Computed values

Within r²SCAN, the beta-cobalt pyroarsenate(110) surface [C2/m, no. 12] (14.9 Å slab) is found to have a magnetization M of 0.55 μ_B/atom.
Within PBEsol, monoclinic Ba8GaFe3Se4 [Cm, no. 8] is found to have a magnetization M of 0.33 μ_B/atom.
Within PBEsol+SOC, monoclinic FeBi2F8 [C2/m, no. 12] is found to have a magnetization M of 0.36 μ_B/atom.
the tetragonal Fe2CoPd3(110) surface [P4/mmm, no. 123] (5.6 Å slab) was studied in HSE12s (remark: doubtful: the cells may be in different spin or electronic states, so their differences needn't come from the stated change), where its magnetization M equals 1.70 μ_B/atom.
trigonal chromium diselenide (CrSe2) [P-3m1, no. 164] was studied in mTASK, where its magnetization M equals 0.77 μ_B/atom.
Within LDA, the cubic TiMnRuSn(110) surface [F-43m, no. 216] (8.7 Å slab) is found to have a magnetization M of 0.43 μ_B/atom.
Within PBEsol, the monoclinic Co2PtNi3Al6(100) surface [P2/m, no. 10] (6.1 Å slab) is found to have a magnetization M of 0.00 μ_B/atom.
the tetragonal FePtNi2(100) surface [I4/mmm, no. 139] (3.6 Å slab) was studied in BEEF-vdW, where its magnetization M equals 1.22 μ_B/atom.
Within WC, the orthorhombic Rh2Ni3(001) surface [Immm, no. 71] (6.4 Å slab) is found to have a magnetization M of 0.66 μ_B/atom.
Within HSE06, the tetragonal CoPd3Ni4(100) surface [I4/mmm, no. 139] (3.7 Å slab) (remark: doubtful: the cells may be in different spin or electronic states, so their differences needn't come from the stated change) is found to have a magnetization M of 0.84 μ_B/atom.
Within PBEsol, the rhombohedral CoNi3(10-10) surface [R-3m, no. 166] (4.2 Å slab) is found to have a magnetization M of 0.97 μ_B/atom.
The (101) surface of DyAgSb2 [P4/nmm] (7.9 Å film) was studied in PBEsol, where its magnetization M equals 1.17 μ_B/atom.
cubic Be3Mn4Si3O12Se [P-43n, no. 218] was studied in LAK (remark: not the ground state), where its magnetization M equals 0.87 μ_B/atom.
orthorhombic In2VO5 [Cmcm, no. 63] was studied in PBEsol, where its magnetization M equals 0.12 μ_B/atom.
NiPtPd4Tl2 [Cmmm] was studied in SOGGA, where its magnetization M equals 0.10 μ_B/atom.
the trigonal TlMnAsI6(11-20) surface [P312, no. 149] (7.3 Å slab) was studied in GAM, where its magnetization M equals 0.56 μ_B/atom.
Within TASK, the tetragonal GdCuOSe(100) surface [P4/nmm, no. 129] (7.8 Å slab) is found to have a magnetization M of 1.75 μ_B/atom.
The (110) surface of V2IrTe6 [C2/m] (7.7 Å film) was studied in r²SCAN, where its magnetization M equals 0.33 μ_B/atom.
KPrTe4 [P4/nbm] was studied in PBEsol+SOC, where its magnetization M equals 0.34 μ_B/atom.
Within r²SCAN, monoclinic IrCo3Ni [Cm, no. 8] is found to have a magnetization M of 1.40 μ_B/atom.
Within HSE06, tetragonal CoPt2Pd [P4/mmm, no. 123] is found to have a magnetization M of 0.79 μ_B/atom.
Within TM, CrMoPt6 [P-6m2] is found to have a magnetization M of 0.37 μ_B/atom.
Within PBEsol+U+SOC, rhombohedral LiCrSe2 [R-3m, no. 166] is found to have a magnetization M of 0.75 μ_B/atom.
the orthorhombic Mn5Co6Si(001) surface [Immm, no. 71] (11.9 Å slab) was studied in HSE06, where its magnetization M equals 2.21 μ_B/atom.
the orthorhombic FePd5(010) surface [Cmmm, no. 65] (22.9 Å slab) was studied in PBEsol, where its magnetization M equals 0.82 μ_B/atom.
Within HSE06, the (11-20) surface of BaNbRhO6 [P312] (10.5 Å film) is found to have a magnetization M of 0.11 μ_B/atom.
the monoclinic Ni2Ge3O8(110) surface [C2/m, no. 12] (9.8 Å slab) was studied in r²SCAN+rVV10, where its magnetization M equals 0.31 μ_B/atom.
Within r²SCAN, the monoclinic CoNiCu4(010) surface [Cm, no. 8] (6.1 Å slab) is found to have a magnetization M of 0.41 μ_B/atom.
Within PBEsol, the rhombohedral CoPdNi3(11-20) surface [R3m, no. 160] (3.8 Å slab) is found to have a magnetization M of 0.94 μ_B/atom.
Within vdW-DF2, monoclinic MgMnF4 [C2/c, no. 15] is found to have a magnetization M of 0.83 μ_B/atom.
Within r²SCAN+rVV10, the orthorhombic MnFe3PtPd(110) surface [Pmm2, no. 25] (8.5 Å slab) is found to have a magnetization M of 2.33 μ_B/atom.
Within LDA, RbCrSe2 [P-3m1] is found to have a magnetization M of 0.75 μ_B/atom.